Compound  Symmetry  System  Method  Remark  Result
bare TiN(100)  -  HfCl4 adsorbed on a full inhibitor layer of 3-hexyne (bound by hexyne → C6H9* + ½ H2; 2.8 per nm²), less one molecule per cell,, 1.78 nm² cell  transition-state theory on rev-vdW-DF2//r2SCAN+rVV10  not checked against measurements; its electronic state is in doubt; with estimated vibrations  molecular desorption activation energy from the local Arrhenius slope at 250 °C 1.56 eV; log10 of the molecular desorption rate constant in s⁻¹ at 150 °C -0.6; log10 of the molecular desorption rate constant in s⁻¹ at 250 °C 2.9; log10 of the molecular desorption rate constant in s⁻¹ at 350 °C 5.3
amorphous In-Ga-Zn-O (In:Ga:Zn = 2:2:1)  -  O atom (bonded to 2 In and 1 Ga; 2.99 Å from the defect) at interstitial H (charge +1; as a hydroxyl; nearest metals Zn at 2.5 Å, Zn at 2.7 Å, Ga at 2.8 Å, In at 2.8 Å and In at 2.9 Å)  r²SCAN  such values missed their lab check; a learned potential made the glass  oxygen-17 quadrupolar coupling C_Q 4.55 MHz; EFG tensor asymmetry 0.65
the reaction CCCCHO* + O* → CCCCO* + OH* on Ru(10-11)  -  -  optB88-vdW//rev-vdW-DF2  not checked against measurements  ΔE of reaction with adsorbates at infinite separation 0.78 eV
neutral Li atom interacting with a neutral Sc atom in vacuum  -  lowest-lying state found, classical elastic scattering, repulsive part of the interaction, vs. relative kinetic energy  scalar-relativistic r2SCAN  not checked against measurements  momentum transfer cross-section σ$_{mt}$ at a collision energy of 100 eV 1.66 Å²; momentum transfer cross-section σ$_{mt}$ at a collision energy of 300 eV 0.759 Å²; momentum transfer cross-section σ$_{mt}$ at a collision energy of 1000 eV 0.292 Å²; momentum transfer cross-section σ$_{mt}$ at a collision energy of 3000 eV 0.0998 Å²
ordered Ga$_{0.125}$Al$_{0.875}$N  Cm  tantalum substituting for gallium, atomically ordered alloy  HSE  -  nearest-neighbour Ta–N distance, charge state +2 1.93 Å; off-centre displacement of the Ta atom at charge +2 0.05 Å; nearest-neighbour Ta–N distance, charge state +1 1.96 Å; off-centre displacement of the Ta atom at charge +1 0.17 Å; nearest-neighbour Ta–N distance, charge state 0 2.04 Å; off-centre displacement of the Ta atom at charge 0 0.30 Å
neutral Mn atom interacting with a neutral Ir atom in vacuum  -  lowest electronic state found, unrestricted calculation  scalar-relativistic ωB97M-V  unlike r2SCAN's  N↑ − N↓ at 1.1 Å separation 2
neutral Ge atom interacting with a neutral Br atom in vacuum  -  most stable electronic state found, E = 0 for the dissociated atoms  scalar-relativistic Hartree-Fock  not checked against measurements  interaction energy at a separation of 2 Å -1.170 eV
gas-phase dissociative electron attachment e⁻ + thiophene → C4H3S⁻ (SMILES [c]1ccsc1) + H  -  -  CCSD(T)//ωB97X-D3(BJ)  not checked against measurements  E$_{th}$ (thermochemical, 0 K) 3.32 eV